SrMnWO6 (P312) | PBEsol | calculated VBM–CBM gap: 1.62 eV